Calculated properties

## disilicon dinitride oxide, struck O lattice atom, sinoite phase, lattice parameters c < b < a, knock-on atom bound to 2 Si, supercell of 200 atoms at 0 K, launched in the [-0.18 0.26 1] direction, 61° from head-on toward a bonded neighbour, N atom 2.5 Å ahead and 1.3 Å off the launch line
r²SCAN molecular dynamics results
farthest excursion of the struck atom (after a recoil of 11.9 eV): 1.79 Å
farthest excursion of the struck atom (after a recoil of 14.3 eV): 2.00 Å
farthest excursion of the struck atom (after a recoil of 17.2 eV): 2.64 Å
farthest excursion of the struck atom (after a recoil of 18.8 eV): 3.39 Å
farthest excursion of the struck atom (after a recoil of 20.6 eV): 5.32 Å